Simulation summary

the Boltzmann equation for a metal (r2SCAN, scaled by Ziman's formula, with PBEsol's spin-orbit correction) run on Hf2Ti3C4 [C2/m], spin-orbit: if heavy finished: phonon-limited resistivity at 77 K from the Ziman formula (r2SCAN, including any spin-orbit correction) = 1.58 μΩ-cm